According to RPBE//r2SCAN+rVV10, HfCl4 adsorbed on bare cubic TaN(100), distorted (1.54 nm² supercell) (remark: not checked against measurements; its electronic state is in doubt; the ideal slab's distortion is peculiar to this cell) has a molecular adsorption energy (negative if bound) of -1.54 eV.
According to HSE06-D3(BJ)//r2SCAN+rVV10, tricarbonyl(trimethylenemethane)ruthenium adsorbed on a full inhibitor layer of butanethiol (bound by BuSH + OH* → C4H9S* + H2O; 5.7 per nm²), less one molecule per cell, on native cobalt oxide, modelled as wurtzite CoO(0001) with 5.7 bridging OH/nm² (1.40 nm² supercell) (remark: not checked against measurements) has a molecular adsorption energy (negative if bound) of -0.46 eV.
According to HSE06-D3(BJ)//r2SCAN+rVV10, tetrakis(tert-butoxo)hafnium adsorbed on 4H-SiC(0001), with one OH on each top Si atom (1.80 nm² cell) (remark: not checked against measurements; on the hexagonally stacked one of this polytype's two terraces) has a molecular adsorption energy (negative if bound) of -0.89 eV.
At the rev-vdW-DF2//r2SCAN+rVV10 level, MoCl5 adsorbed on a full inhibitor layer of (dimethylamino)trimethylsilane (bound by SiMe3(NMe2) → SiC3H9* + C2H6N*; 1.1 per nm²) on Mo(110) with a (2×1) overlayer of 0.5 ML O in threefold hollow sites (1.82 nm² supercell) (remark: not checked against measurements) shows a molecular adsorption energy (negative if bound) of -2.32 eV.